| formula | symmetry | system | theory | result |
|---|---|---|---|---|
| Li4MgN6Zr3 | R-3m | - | r2SCAN | volumetric mass density 4.63 g/cm³; ΔE vs. competing phases 6 meV/atom; cohesive energy 5.24 eV per atom |
| Ca3Cd2Ga9 | Immm | - | r2SCAN | compression modulus 57 GPa |
| CsHf2O9Y3 | R-3m | - | r2SCAN+rVV10 | magnetic moment 0.00 μ_B/atom |
| IrOsP3Si | Pm | (010)-oriented surface | r2SCAN | electron work function 4.93 eV |
| CsF12Rb3V4 | P63/mmc | - | a learned potential, on slabs that it relaxed and DFT didn't | area-weighted surface energy of the Wulff shape (MLIP-relaxed slabs, no DFT relaxation) 0.48 J m⁻²; fractional contribution of the dominant facet family to the Wulff surface area, using MLFF-relaxed rather than DFT-relaxed slabs 37 %; flatness of the Wulff polyhedron based on surface slabs relaxed only with a machine-learned force field 1; elongation of the equilibrium crystal shape from slabs relaxed with a machine-learned potential rather than DFT 2.33; ECS sphericity from MLFF-relaxed slabs without DFT relaxation 0.86 |
| Li2Ba6NF11 | P-3m1 | - | HSE06 | calculated direct band gap 2.80 eV; calculated band gap with SOC 2.74 eV |
| magnesium cyanamide (MgCN2) | R-3m | - | a calculation of effective masses (r2SCAN on HSE06's structure, without spin-orbit coupling) | DOS effective mass of electrons m_de 2.23 m_e; hole density-of-states effective mass 3.29 m_e; avg. m_h* 1.59 m_e; minimum energy separation to the next conduction band for states near the CBM 3.02 eV; minimum directional electron effective mass 0.76 m_e; heaviest principal electron mass 1.08 m_e |
| ordered Hf1.5Zr0.5O3 | Cmm2 | - | LDA | formation energy from the elements -3.49 eV per atom |
| SrBeF4 | I41/a | - | r2SCAN | shear modulus 34 GPa; Young's modulus 89 GPa |
| CoNaO4Ti | P21/m | - | r2SCAN | compression modulus 91 GPa |
| AcAl9Co2 | P6/mmm | (10-11)-oriented surface, non-spin-polarized | r2SCAN | surface energy 1.43 J m⁻² |
| Hf6Hg4C5 | C2/m | (001) surface | r2SCAN | surface energy 0.53 J m⁻² |